Calculated properties

With PBE0-D3(BJ)//ωB97X-D3(BJ), we obtain for the gas-phase dissociative electron attachment e⁻ + Si(NMe2)(OMe) → Si(OMe)⁻ + NMe2 (remark: not checked against measurements) a 0 K thermochemical threshold energy of 3.24 eV.
Calculations on the ligand transfer F* + SOCl2 → Cl* + SOFCl, which hands Cl to a top Hf atom (originally bonded to 5 F and 3 O) on fluorinated (-111) facet of m-HfO2 carrying 18.3 F per square nanometre (in-plane supercell area: 1.31 nm2) with r2SCAN+rVV10 (remark: other bonds change too; the starting site has a lower form; the surface is metastable, as it has a lower form) yield a chlorine-hafnium distance in the transition-state geometry, for the bond that forms of 2.45 Å, a sulfur-fluorine distance in the transition-state geometry, for the bond that forms of 2.18 Å, a sulfur-chlorine distance in the transition-state geometry, for the bond that breaks of 2.95 Å and a lower limit of the imaginary vibrational frequency at the transition state of 76 cm⁻¹.
Calculations on Zn on Co's site next to a vacancy of Co in hcp Co in P63/mmc (in the lowest form on its migration path) with RPBE (remark: a rival form or path lies close; this method missed its lab check) yield a lowest eigenvalue of the elastic dipole tensor (positive for lattice expansion) of -1.9 eV, an intermediate eigenvalue of the elastic dipole tensor (positive for lattice expansion) of -0.3 eV and a P1 (elastic dipole principal values ordered P1 ≥ P2 ≥ P3, positive for dilatation of the crystal) of -0.1 eV.
Calculations on F on As's site in zinc-blende GaAs in F-43m (neutral, F relaxed off the site, like an interstitial beside a vacancy, 1e20 defects/cm³) with r2SCAN + T-matrix and Boltzmann transport (remark: this method missed its lab check) yield a lattice thermal conductivity reduction at 300 K of 54 % and a 1/κ_defective − 1/κ_pristine at 300 K of 27 m K/kW.